Crystal, System, Theory, Remark, Result
T-phase (P4mm) PbTiO3 (001) layer between two grounded Pt (001) contacts, "17 cation planes thick, terminated by PbO, fcc platinum strained to the film, atomically sharp single-domain model, Ba in place of all outermost cations at the top interface, polarized away from the top interface, planes counted from the interface the polarization leaves", r2SCAN+rVV10, not checked against measurements, out-of-plane polar off-centering of cations relative to anions in cation plane 7 0.42 Å; out-of-plane polar off-centering of cations relative to anions in cation plane 8 0.31 Å; out-of-plane polar off-centering of cations relative to anions in cation plane 9 0.42 Å; out-of-plane polar off-centering of cations relative to anions in cation plane 10 0.32 Å; out-of-plane polar off-centering of cations relative to anions in cation plane 11 0.42 Å; out-of-plane polar off-centering of cations relative to anions in cation plane 12 0.31 Å
wurtzite-type Al0.67Sc0.33N(0001) capacitor with Ti-terminated TiN(111) electrodes at zero bias, "8 cation planes thick, ordered alloy with zigzag chains of the rarer cation, rock-salt TiN strained to fit the film, abrupt single-domain model, polarized from bottom to top, with one N vacancy in the outermost layer at the top interface, one per 55 Å², neutral cell, planes counted from the interface that the polarization points away from", r2SCAN+rVV10, not checked against measurements; the electrode is strained by up to 5.6%, out-of-plane polar off-centering of cations relative to anions in cation plane 7 0.51 Å; out-of-plane polar off-centering of cations relative to anions in cation plane 8 0.63 Å
(0001)-oriented wurtzite ZnO between short-circuited (110)-oriented IrAl electrodes, "abrupt single-domain model, 8 cation planes across the film, CsCl-type IrAl lattice-matched to the film by strain, polarization pointing toward higher plane numbers", r2SCAN+rVV10, not checked against measurements; the electrode is strained by up to 6.5%; an electrode reconstructed, out-of-plane polar off-centering of cations relative to anions in cation plane 7 0.63 Å; out-of-plane polar off-centering of cations relative to anions in cation plane 8 0.71 Å
a shorted capacitor of wurtzite Al0.67Sc0.33N (0001) between Si-ended NiSi2(111) electrodes, "8 cation planes thick, ordered alloy with zigzag chains of the rarer cation, fluorite-type NiSi2 strained to fit the film, abrupt single-domain model, polarized from bottom to top, with one N vacancy in the outermost layer at the top interface, one per 83 Å², neutral cell, planes counted from the interface that the polarization points away from", r2SCAN+rVV10, not checked against measurements, out-of-plane polar off-centering of cations relative to anions in cation plane 7 0.48 Å; out-of-plane polar off-centering of cations relative to anions in cation plane 8 0.64 Å